[r2SCAN ΔSCF] a-Ga-Zn-O (cation ratio Ga:Zn = 2:1), Zn atom (with a share of the trapped electrons; neighbours O at 2.03, 2.06 and 2.44 Å; nearest metal Ga at 2.43 Å; 1.74 Å from the defect) at an O vacancy (charge 0; the missing O was bonded to 2 Ga and 1 Zn; nearest metals Ga at 1.7 Å, Zn at 1.7 Å, Ga at 2.4 Å, Ga at 3.2 Å and Ga at 3.5 Å) (remark: not checked against measurements; a learned potential made the glass): core-electron binding energy shift ΔCEBE of Zn 2p from the Zn mean in the defect-free film = 0.38 eV
[HSE06] Zn_Si near the a-SiO2/a-InGaZnO4 interface (model 2), distance to interface 2 = 0.9 Å, in a-SiO2, O coordination number 4 (remark: one site in one model; includes a wider rearrangement of the stack; not converged with the cell's size; this method missed its lab check; includes rebonding): vertical CTL (-1 → -2) referenced to the VBM of a-InGaZnO4 = 2.67 eV, lattice relaxation energy following the vertical -1 → -2 transition = 1.54 eV, vertical CTL (-2 → -1) referenced to the VBM of a-InGaZnO4 = 0.26 eV, lattice relaxation energy following the vertical -2 → -1 transition = 0.87 eV, ΔQ = (Σ mi ΔR_i²)^½ between charge states -1 and -2 = 6.4 amu^½ Å
[PBEsol] Al (Fm-3m), Ir randomly substituted for Al, 2.9 defects per 100 lattice sites: DOS at EF = 0.39 states/(eV atom)
[PBEsol on r2SCAN geometries] Na atom occupying an Zr site in amorphous Ni50Zr50, mean value over the sites sampled (remark: not checked against measurements; a learned potential made the glass; only 2 sites gave a value): substitutional energy with respect to bulk sodium and bulk zirconium = 2.04 eV
[r2SCAN+rVV10//rev-vdW-DF2] the reaction SiH3N(CH3)2* → N(CH3)2* + SiH3* on Si/Ti-terminated Ti5Si3(0001) (remark: not checked against measurements; run without spin, with rev-vdW-DF2's change with spin added; the program warned about an electronic state): ΔEr (each adsorbed species calculated separately) = -0.51 eV
[r²SCAN] S at the bcc W Σ9 (114)[1-10] symmetric tilt GB, solute concentration at the boundary of 1 atom/0.85 nm² (remark: only its sign was checked against measurements): solute-induced change in the work of separation per solute atom in the Rice-Wang model, solute staying where cleavage leaves it (negative = embrittling) = -1.97 eV, change in work of separation per unit area (solute left in its as-cleaved position) = -0.37 J m-2
[HSE06] Al2O3/Ga-terminated GaAs(001), O atom (bonded to 2 Al at 1.82 to 1.91 Å and 1 Ga at 1.95 Å; 3.6 Å from the defect's centre; 1.2 Å into the amorphous Al2O3 from the interface) at a Ga dangling bond (backed by two As and one O) with added Cl (charge 0; 0.2 Å into the GaAs from the interface) in a stack (remark: one small model of the interface): net charge on O from ground-state IAO population analysis = -0.84 e
[optB86b-vdW] 3-layer stack of α-In2Se3-type In2S3 (fourfold side down) in AbBcA BaAcB AbBcA stacking, atomic planes listed from the bottom, A/B/C for anions and a/b/c for cations (remark: not checked against measurements; rough, as the gap is nearly or fully closed): site-averaged electrostatic potential difference φ_2 − φ_1 (layers indexed bottom to top) = -758.4 mV, site-averaged electrostatic potential difference φ_3 − φ_2 (layers indexed bottom to top) = -731.3 mV
[PBEsol on HSE06 geometries] baddeleyite-type HfO2, complex formed by Ba substituting for Hf and Ba substituting for Hf, charge -1, spin 1/2, about C1 symmetry, nucleus: Hf with 8 O at 2.12 to 2.32 Å, 2.32 Å from the atom with the most spin (remark: this charge is never the stable one; the isotropic part lacks core polarization): ¹⁷⁷Hf Fermi contact hyperfine interaction = -12.9 MHz, axial part (A∥ − A_iso)/2 of the ¹⁷⁷Hf hyperfine tensor = -0.56 MHz
[HSE06 on r2SCAN geometries] amorphous multicomponent oxide with In, Ga and Zn cations in a mole ratio of 2:1:1, Zn atom (bonded to 6 O; 2.72 Å from the defect) at interstitial H (charge +1; as a hydroxyl; nearest metals Zn at 2.5 Å, In at 2.6 Å, Zn at 2.7 Å, Ga at 2.9 Å and Zn at 2.9 Å) (remark: such values missed their lab check; a learned potential made the glass; includes a lasting rearrangement of the glass): ⁶⁷Zn C_Q = -10.5 MHz
[TASK on r2SCAN geometries] rutile GeO2:Mo (P42/mnm) with Mo_Ge on 4.17% of Ge sites, 1.5×10²¹ cm⁻³, neutral dopants in a periodic supercell, undoped r2SCAN lattice parameters, without SOC (remark: not checked against measurements): calculated mean energy of the third-lowest majority-spin Mo d level in the gap (above the valence band edge) = 2.84 eV, calculated bottom of the third-lowest majority-spin Mo d level in the gap (above the valence band edge) = 2.82 eV, calculated top of the third-lowest majority-spin Mo d level in the gap (above the valence band edge) = 2.86 eV, filling of the third-lowest majority-spin Mo d level in the gap = 0.0 %, share on Mo of the third-lowest majority-spin Mo d level in the gap = 76 %
[r2SCAN+rVV10] α-cristobalite SiO2(101) with 4.9 single silanols per nm², reaction O-Ge(OMe)3* + Se(SiMe3)2 → O-Ge(OMe)2(Se(SiMe3))* + SiMe3(OMe) (ligand swap with a co-reactant; following O-H* + Ge(OMe)4 → O-Ge(OMe)3* + MeOH; the grafted Ge is bonded to one O of the surface), 1.63 nm² cell: zero-point energy correction to the activation barrier from the adsorbed state = -0.01 eV, zero-point energy correction to the transition-state energy relative to the separated reactants = -0.02 eV, zero-point vibrational energy (ZPVE) correction to the adsorption energy prior to reaction = -0.01 eV, ΔE_ZPE of reaction, separated products minus separated reactants = 0.01 eV
[rev-vdW-DF2] gaseous Ti(C8H14NO2)2(NEt2)2 (C8H14NO2 has SMILES COCCN=C(C)C=C(C)[O-]), from the crystal, s.g. P21/c, 4 f.u./primitive cell, hypothetical packing copied from the Zr compound: total dipole moment μ_tot = 1.75 D, average Ti-O bond distance = 1.969 Å, average Ti-N bond distance = 2.121 Å
[r2SCAN+rVV10] hydroxylated h-La2O3(0001) with 10.0 OH/nm², reaction O-H* + InMe3 → O-InMe2* + CH4 (first ligand exchange), periodic surface cell, 1.20 nm²: TS distance between the H and C atoms that become bonded = 1.75 Å, TS distance between the In and O atoms that become bonded = 2.20 Å, TS bond length of the O–H bond that is cleaved = 1.04 Å, TS bond length of the In–C bond that is cleaved = 2.75 Å, lower bound on ν_imag at the transition state = 123 1/cm
[r²SCAN] Nb (Im-3m), Ta on Nb's site (remark: the same calculation in PBEsol missed its lab check): principal value of the isotropic elastic dipole tensor, P (positive = expansive) = 0.0 eV
[a mean-field microkinetic model on optB88-vdW//rev-vdW-DF2 (worse than guessing on published processes)] thermal ALD of TiSi2 on Si/Ti-terminated C54-TiSi2(131) (axes a < b < c) from TiCpCl3, then SiHCl3, then H2, doses: 10 Pa for 2 s then 100 Pa for 10 s then 100 Pa for 10 s, with 5 s purges (remark: this model missed its lab check; the model has no sink for the precursor's carbon, so any that stays limits growth; some by-products' volatility is assumed; etching; that may be false, as this functional puts deposition too far uphill; the amount may depend on the film's assumed reach; etching may be this functional's error): net number of Si atoms deposited per unit area per cycle at 400 °C = -10 atoms/nm², net number of Ti atoms deposited per unit area per cycle at 400 °C = -5.0 atoms/nm²
[HSE06 ΔSCF on r2SCAN+rVV10 geometries] AlN(10-10), with one NH2 on each top Al and one H on each top N, Cl atom (in Cl3Si; bonded to Si; Cl-Si 2.21 Å) of the adsorbed product of the step N-H* + SiCl4 → N-SiCl3* + HCl, coverage 1.08 per nm² (remark: its lab check passed, but had no case like this; the product may have lower forms): Cl 2p3/2 core ionization energy (relative to the vacuum level of the surface with no adsorbate, calibrated using one experimental peak) = 202.08 eV
[RPBE on PBEsol geometries] Rh (Fm-3m), sulfur replacing rhodium at the pure edge (1/2)⟨110⟩ dislocation, Burgers vector b = 1/2⟨110⟩, ξ = ⟨112⟩, glide on (111), linear defect density of 1 per 9.3 Å (remark: the same calculation in r2SCAN missed its lab check in other metals): Eb to the dislocation, positive if attractive = 0.84 eV
[HSE06] 4H-SiC, complex formed by Sc substituting for Si and P substituting for Si, 4H polytype, charge +1, spin 1/2, on the quasi-cubic site of Si and the quasi-cubic site of Si, about C1 symmetry, nucleus: C with 4 Si at 1.87 to 1.90 Å, 2.81 Å from the atom with the most spin: smallest-magnitude principal value of the ¹³C hyperfine tensor = 4.97 MHz, middle principal component of the carbon-13 HFC tensor (ordered by magnitude) = 5.15 MHz, ¹³C hyperfine principal value Azz (largest in magnitude) = 26.5 MHz, core-polarization contribution to the ¹³C isotropic hyperfine coupling constant = -7.73 MHz
[r2SCAN+rVV10] hydroxylated m-ZrO2(-111) at a bridging OH coverage of 4.5 nm⁻², O atom (bonded to H and C; donating an H bond to O) of intact adsorbed tBuCOOH, surface coverage 0.75 nm⁻² (remark: at best metastable, as a reacted form is lower): O–H bond length = 1.03 Å, O–C bond length = 1.30 Å, H···O distance of the donated hydrogen bond = 1.53 Å, vertical offset Δz from the highest non-H atom of the pre-adsorption surface = 1.9 Å
[HSE06 at r2SCAN's lattice] wurtzite ZnO, complex formed by Sn substituting for Zn and Al substituting for Zn, charge +1, Cs symmetry, local vibrational mode: the 2nd highest of 7 (remark: its lab check passed, but had no case like this; the structure may be metastable in r2SCAN): harmonic frequency ω = 720 1/cm
[HSE06] alpha-Al2O3, Rh substituting for Al, charge +2, spin 1, about C1 symmetry, nucleus: O with 3 Al at 1.88 to 2.03 Å and 1 Rh at 1.94 Å, 1.94 Å from the atom with the most spin: isotropic ¹⁷O hyperfine constant A_iso = -4.08 MHz, anisotropic ¹⁷O hyperfine coupling constant b (A∥ = a + 2b) = -7.36 MHz, net spin within the atom's Voronoi cell = 0.072 electrons, s contribution to the site's PAW-sphere spin magnetisation = 0.001 electrons, Np↑ − Np↓ in the atom's PAW sphere = 0.059 electrons
[HSE06] rutile SnO2 (P42/mnm), Nb on Sn's site next to a vacancy of Sn, in the lowest form on its migration path (remark: not checked against measurements): relaxation volume for q = -3, EF at the VBM = 8.1 Å³, Ω_rel for q = -3 with EF at the conduction-band minimum = -18.3 Å³
[r²SCAN] amorphous InGaZnO4 of low density (4.75 g/cm³), O atom (bonded to 2 In, 1 Ga and 1 Zn; 3.53 Å from the defect) at two interstitial H from a split H2 (charge 0; as one H on metal and a hydroxyl; the metals nearest to either H are Zn at 1.9 Å, In at 1.9 Å, Ga at 2.4 Å, In at 2.5 Å and Zn at 3.2 Å) (remark: not checked against measurements; a learned potential made the glass; with the core hole its sign may differ): initial-state O 1s core-level shift (CLS) from the mean O binding energy in the defect-free film = 0.46 eV, initial-state contribution to the O 1s binding energy shift, referenced to the same atom with no defect present = 0.14 eV
[LAK on r2SCAN geometries] amorphous In-Zn oxide (In:Zn = 1:2), O atom (bonded to 2 In and 2 Zn; 3.89 Å from the defect) at interstitial H (charge -1; as a hydroxyl; nearest metals Zn at 2.4 Å, Zn at 2.5 Å, Zn at 2.5 Å, Zn at 2.5 Å and In at 3.1 Å) (remark: such values missed their lab check; a learned potential made the glass; it may ionize in a larger cell; metals trap two of the electrons, and in HSE06 such forms are almost never as stable as charge +1; includes a lasting rearrangement of the glass): ¹⁷O quadrupole coupling C_Q (eQV_zz/h) = 3.70 MHz
[rev-vdW-DF2 with spin-orbit coupling] a bilayer of GaSe-type Ga2SeTe (Te-Ga-Ga-Se from the bottom) on SnSe2 in AbC BccB stacking, sites lettered from the bottom, anions in capitals, strained to a common lattice (remark: not checked against measurements; rough, as the gap is nearly or fully closed; a negative gap means that bands overlap): calculated energy gap = -0.31 eV
[LAK with a full core hole on r2SCAN geometries] a-In-Zn-O (cation ratio In:Zn = 1:5), O atom (neighbours Zn at 1.94 Å (which has 4 O), Zn at 2.02 Å (4 O), Zn at 2.10 Å (4 O), In at 2.11 Å (5 O)), quenched sample no. 3, free of defects, convolved with a 1 eV broadening function, energies calibrated on the observed peak of ZnO (remark: not checked against measurements; a learned potential made the glass): maximum cross-section σ_max of the 1st of 4 O K-edge absorption peaks = 0.69 Mb, σ_peak (O K-edge, 2nd of 4 peaks) = 0.75 Mb, O K-edge NEXAFS cross section at the 3rd of 4 maxima = 0.89 Mb, maximum cross-section of the 4th of 4 peaks in the O K-edge absorption spectrum = 0.91 Mb
[LAK on r2SCAN geometries] amorphous multicomponent oxide with In, Ga and Zn cations in a mole ratio of 4:2:3, In atom (bonded to 6 O; 3.83 Å from the defect) at an O vacancy with one H 2.8 Å away (charge -1; as H on metal; the missing O was bonded to 3 In; the metals nearest to the vacant site are In at 1.9 Å, In at 2.0 Å, In at 2.5 Å, In at 3.1 Å and In at 3.2 Å) (remark: such values missed their lab check, which had only other elements; a learned potential made the glass; metals trap two of the electrons, and in HSE06 such forms are almost never as stable as charge +1): indium-115 quadrupolar coupling C_Q = -283 MHz
[r2SCAN on HSE06 geometries] zircon-type HfSiO4, complex formed by H at an interstitial site and F substituting for O, charge +1, spin 1/2, about C1 symmetry, nucleus: O with 1 Si at 1.64 Å and 2 Hf at 2.14 to 2.27 Å, 2.19 Å from the atom with the most spin (remark: this charge is never the stable one; in a test radical the isotropic part was over 25% off the all-electron value): isotropic ¹⁷O hyperfine constant A_iso = -26.8 MHz, anisotropic ¹⁷O hyperfine coupling constant b (A∥ = a + 2b) = -7.94 MHz
[r2SCAN on HSE06 geometries] wurtzite GaN, K substituting for Ga, charge -1, spin 1/2, about Cs symmetry, nucleus: Ga with 4 N at 1.93 to 1.94 Å, 1.94 Å from the atom with the most spin, mean of 2 alike: ⁶⁹Ga quadrupole coupling constant = 15.3 MHz, net spin within the atom's Voronoi cell = -0.009 electrons
[ωB97X-D3(BJ)] entrance-channel complex of the gas-phase Ta(OH)3Br2 + H2O → Ta(OH)4Br + HBr protolysis, spin-zero state: r_H–Br (bond formed during the reaction) = 2.54 Å, MBO(H–Br) for the bond formed during the reaction = 0.03
[r2SCAN+rVV10//rev-vdW-DF2] reaction Ru(cymene)(chd)* → Ru(cyclo[C(CH(CH2)(CH3))CHCHC(CH3)CHCH])(chd)* + H* on Ru(10-15) precovered with 5.9 O per nm², 1.69 nm² cell, chd: 1,3-cyclohexadiene, cymene: p-cymene (remark: the same calculation in rev-vdW-DF2 missed its lab check on clean surfaces' barriers; the layer rearranges into a higher form than its reference, and a lower one may exist; an adsorbate's ring lies on the surface, and has nearly left its metal; an adsorbed state may be short-lived; it may split as it lands; the search may have missed a lower arrangement of the layer): ETS − EIS, with the adsorbed reactant as initial state = 0.57 eV